Calculated properties

Compound & Space group & Theory & Enthalpy of formation [eV per atom] \\
\hline
TaO$_2$(OH) & Cc, no. 9 & r2SCAN+rVV10 & -2.5 \\